quartz (SiO2) in P3_221, Sn_Si–S_O pair, net magnetization 0 μB (q = +2), 1 μB (q = +1), metastable geometry for q = +1; HSE06 (remark: it has rearranged away from the named sites; one charge is never the lowest (negative U); one vibration describes it poorly; such values missed their lab check); HR factor, q = +2, starting at the q = +1 geometry: 64; effective vibrational energy ħΩ of the charge +2 state along the +2/+1 configuration coordinate: 21 meV; HR factor, q = +1, starting at the q = +2 geometry: 110; effective vibrational energy ħΩ of the charge +1 state along the +2/+1 configuration coordinate: 15 meV; free-to-bound emission linewidth at 0 K (electron capture in charge state +2): 0.58 eV